Computed values

compound  symmetry  system  functional  remark  result
ordered Ge₀.₇₅Si₀.₂₅O₂  P3₂21  point defect F_O, 6c (0.19, 0.55, 0.92)  DFT-HSE06  -  transition level above valence band (+1/-1) 4.07 eV; transition level below conduction band (+1/-1) 1.87 eV
BaSn₂O₂(OH)₂  P2₁/m  -  DFT-HSE06  -  calculated layer band gap 3.92 eV
Ca₂SiB₂O₇  P4̄2₁m  -  r2SCAN with HSE06 band edges  -  p type limit above valence band 1.56 eV; n type limit below conduction band 2.65 eV
wurtzite beryllium oxide  P6₃mc  point defect Va_Be  r2SCAN with HSE06 band edges  further charges may be stable  unpaired electrons (charge -1) 1; unpaired electrons (charge -2) 0.00
CsHoZnTe₃  Cmcm  point defect Hᵢ, under the most favorable growth conditions for the defect  r2SCAN+rVV10 with HSE06 band edges  further charges may be stable  formation energy with Fermi level at valence band top (charge +1) 1.17 eV; formation energy with Fermi level at valence band top (charge -1) 2.97 eV
CaAl₄S₇  Pmn2₁  point defect Alᵢ, under the most favorable growth conditions for the defect  r2SCAN with HSE06 band edges  further charges may be stable  formation energy with Fermi level in mid gap 0.70 eV
defect spinel Zn₂Ti₃O₈  -  point defect Znᵢ  r2SCAN with HSE06 band edges  further charges may be stable  unpaired electrons (charge +2) 0.00; unpaired electrons (charge +1) 1
Sr₂SnO₄ (strontium orthostannate)  P4₂/ncm  (001) slab, outermost layer 2 O, subsurface 2 Sr, from the bulk band edges  DFT-HSE06  -  ionization energy 5.32 eV
AgAl(S₀.₃₇₅Se₀.₆₂₅)₂  I4̄2d  random solid solution  DFT-HSE06  -  calculated band gap with spin-orbit coupling 2.53 eV; calculated gap bowing 0.34 eV
cation-ordered wurtzite Zn₃WN₄(110) surface  -  outermost layer Zn, subsurface N and Zn  DFT-r2SCAN  -  outer atoms move out from slab middle (Zn) -0.29 Å
C₆H₅K₂NaO₇ (sodium dipotassium citrate)  P1̄  point defect Cl_O, 2i site at (0.41, 0.09, 0.2), in equilibrium with the host's decomposition products  r2SCAN+rVV10 with HSE06 band edges  -  formation energy with Fermi level in mid gap 2.90 eV
CaCN₂ (calcium cyanamide)  R3̄m  point defect Caᵢ, under the most favorable growth conditions for the defect  r2SCAN with HSE06 band edges  further charges may be stable  formation energy with Fermi level in mid gap 2.12 eV